Calculated properties

crystal	space group	theory	formation energy per atom [eV/atom]
Ta$_{7}$Ru	I4/mmm	vdW-DF-cx	-0.13